Calculated properties

According to rev-vdW-DF2, an ordered monolayer of the carboxylic acid C7H6O2 (R-COOH → RCOO* + H*, R = phenyl, H* on a surface anion) on bare (001) surface of the monoclinic polymorph of HfO2 (remark: not checked against measurements; a small difference, which magnifies errors; at one density or more, includes a rearrangement of the surface) has a reaction energy ΔEr per molecule inserted into the monolayer (from 2.53 to 3.79 molecules/nm², negative if downhill) of -2.3 eV.
According to rev-vdW-DF2, an ordered monolayer of the alkyne C14H26 (R-C≡CH → RCC* + ½ H2, R = dodecyl) on adsorbate-free Cu(111) surface (remark: not checked against measurements; a small difference, which magnifies errors) has a reaction energy ΔEr per molecule inserted into the monolayer (from 3.64 to 4.55 molecules/nm², negative if downhill) of -1.5 eV and a reaction energy ΔEr per molecule inserted into the monolayer (from 4.55 to 5.21 molecules/nm², negative if downhill) of -1.5 eV.
At the HSE06-D3(BJ)//r2SCAN+rVV10 level, an inhibitor layer of butyltrihydroxysilane (bound by Si(nBu)(OH)3 + H* → SiC4H11O2* + H2O) on amorphous SiO2 with 4.1 OH per nm² (1.45 nm² cell) (remark: r2SCAN+rVV10 missed its lab check on layers' densities and losses; one patch of a glass that a learned potential made; the slab has a lower form) shows an incremental reaction energy per molecule from 0 to 0.7 molecules per nm² of -1.14 eV, an incremental reaction energy per molecule from 0.7 to 1.4 molecules per nm² of -0.85 eV, an incremental reaction energy per molecule from 1.4 to 2.1 molecules per nm² of -0.81 eV, an incremental reaction energy per molecule from 2.1 to 2.8 molecules per nm² of -0.85 eV and an incremental reaction energy per molecule from 2.8 to 3.4 molecules per nm² of -0.44 eV.
At the r2SCAN+rVV10 on rev-vdW-DF2 geometries level, an ordered monolayer of the phosphonic acid C18H39O3P (R-PO(OH)2 → RPO3* + H2, R = octadecyl) on adsorbate-free W(110) surface (remark: not checked against measurements; a small difference, which magnifies errors) shows a reaction energy ΔEr per molecule inserted into the monolayer (from 3.54 to 4.04 molecules/nm², negative if downhill) of -5.2 eV and a reaction energy ΔEr per molecule inserted into the monolayer (from 4.04 to 4.72 molecules/nm², negative if downhill) of -5.5 eV.
According to r2SCAN+rVV10 on rev-vdW-DF2 geometries, an ordered monolayer of the silanetriol C8H20O3Si (O-H* + R-Si(OH)3 → O-Si(OH)2R* + H2O, R = octyl) on α-Al2O3(0001) (hydroxylated, 15.3 μ-OH/nm²) (remark: not checked against measurements; the silanes aren't cross-linked; a small difference, which magnifies errors) has a reaction energy ΔEr per molecule inserted into the monolayer (from 3.41 to 5.11 molecules/nm², negative if downhill) of 0.2 eV.
According to RPBE//r2SCAN+rVV10, an inhibitor layer of bis(dimethylamino)dimethylsilane (bound by SiMe2(NMe2)2 → SiC6H17N2* + ½ H2) on Ru(0001) (clean surface) (1.57 nm² supercell) (remark: r2SCAN+rVV10 missed its lab check on layers' densities and losses) has an incremental reaction energy per molecule from 0 to 0.6 molecules per nm² of 0.79 eV, an incremental reaction energy per molecule from 0.6 to 1.3 molecules per nm² of 1.80 eV, an incremental reaction energy per molecule from 1.3 to 1.9 molecules per nm² of 1.59 eV and an incremental reaction energy per molecule from 1.9 to 2.5 molecules per nm² of 3.45 eV.